Calculated properties

DD-r2SCAN + one-dimensional multiphonon theory with HSE06 coupling gives Sn on Ga's site next to a vacancy of Ga in wurtzite GaN (P63mc) (net spin 3 μB at charge +1 and 2 μB at charge 0) (remark: the spin is unsure; from an extrapolated curve; depends on where the coupling is taken; such values missed their lab check badly, and real capture can be far faster) a σp(T = 300 K) for direct multiphonon capture of a hole at a defect of charge 0 of 4.2e-16 cm². r2SCAN + one-dimensional multiphonon theory with HSE06 coupling predicts that interstitial O in InGaZnO4 (P2/m) (with its cations ordered, net spin 1 μB at charge -1 and 0 μB at charge -2) (remark: one charge is never the lowest (negative U); such values missed their lab check badly, and real capture can be far faster) has a direct MPE electron capture cross section at room temperature (initial charge -1) of 1.7e-19 cm². DD-r2SCAN + one-dimensional multiphonon theory with HSE06 coupling gives C on O's site next to interstitial H in monoclinic HfO2 (P21/c) (on the O site with 3 Hf neighbours at a mean 2.08 Å, net spin 0 μB at charge +3 and 1 μB at charge +2, in a metastable form at charge +2) (remark: it has rearranged away from the named sites; one charge is never the lowest (negative U); the carrier changes its orbital on the way; from an extrapolated curve; near or past the s-wave limit, so it only shows fast capture; such values missed their lab check badly, and real capture can be far faster) a direct MPE electron capture cross section at room temperature (initial charge +3) of 1.4e-13 cm². HSE06 + one-dimensional multiphonon theory gives a complex of H in an interstitial position and O in an interstitial position in beta-Si3N4 (N↑ − N↓ equivalent to 1 μB at q = -2 and 0 μB at q = -3, higher-lying local minimum at q = -2) (remark: one charge is never the lowest (negative U); the pair isn't bound at some charges; the repulsion is overstated; such values missed their lab check badly, and real capture can be far faster) a direct MPE electron capture cross section at room temperature (initial charge -2) of 1.5e-22 cm², a direct MPE electron capture cross section at 150 K (initial charge -2) of 2.5e-24 cm², a direct MPE electron capture cross section at 450 K (initial charge -2) of 1.7e-21 cm², an electron capture coefficient Cn at room temperature by direct multiphonon capture, initial charge state -2 of 2.1e-15 cm³/s and an apparent activation energy for thermally activated electron capture, from σn(T) near 300 K, capture at charge -2 of 0.15 eV. HSE06 + one-dimensional multiphonon theory predicts that the Ge–vacancy pair in c-Si (N↑ − N↓ equivalent to 1 μB at q = -1 and 0 μB at q = -2, higher-lying local minimum at q = -1) (remark: one vibration describes it poorly; such values missed their lab check badly, and real capture can be far faster) has a direct MPE electron capture cross section at room temperature (initial charge -1) of 1.6e-17 cm², a direct MPE electron capture cross section at 150 K (initial charge -1) of 7.8e-19 cm², a direct MPE electron capture cross section at 450 K (initial charge -1) of 4.2e-17 cm², an electron capture coefficient Cn at room temperature by direct multiphonon capture, initial charge state -1 of 3.3e-10 cm³/s and an apparent activation energy for thermally activated electron capture, from σn(T) near 300 K, capture at charge -1 of 0.08 eV. HSE06 + one-dimensional multiphonon theory gives Rh on Si's site in 4H-SiC (P63mc) (on the hexagonal site of Si, net spin 0 μB at charge +1 and 1 μB at charge 0) (remark: other routes probably dominate; such values missed their lab check badly, and real capture can be far faster) a σp(T = 300 K) for direct multiphonon capture of a hole at a defect of charge 0 of 4.2e-24 cm², a σp(T = 150 K) for direct multiphonon capture of a hole at a defect of charge 0 of 3.3e-24 cm², a σp(T = 450 K) for direct multiphonon capture of a hole at a defect of charge 0 of 8.9e-24 cm², a direct multiphonon hole capture coefficient at room temperature for the defect in charge state 0 of 3.8e-17 cm³/s and an Ea of the hole-capture cross-section σp(T) around 300 K (initial charge state q = 0) of 0.03 eV. r2SCAN + one-dimensional multiphonon theory with HSE06 coupling predicts that a complex of an As substitutional on Si and H in an interstitial position in α-quartz SiO2 (total magnetic moment 0 μB for q = +2 and 1 μB for q = +1) (remark: it has rearranged away from the named sites; one charge is never the lowest (negative U); the pair isn't bound at some charges; one vibration describes it poorly; other routes probably dominate; depends on where the coupling is taken; such values missed their lab check badly, and real capture can be far faster) has a direct MPE electron capture cross section at room temperature (initial charge +2) of 1.6e-18 cm². DD-r2SCAN + one-dimensional multiphonon theory with HSE06 coupling predicts that an As substitutional on O in monoclinic Ga2O3 (O sublattice position coordinated by 4 Ga atoms, mean separation 2.01 Å, total spin magnetization 0 μB (charge state +5), 1 μB (charge state +4)) (remark: it has rearranged away from the named sites; the same atoms are lower as another defect; one charge is never the lowest (negative U); an unsure charge correction; from an extrapolated curve; near or past the s-wave limit, so it only shows fast capture; such values missed their lab check badly, and real capture can be far faster) has a direct MPE electron capture cross section at room temperature (initial charge +5) of 5.5e-14 cm².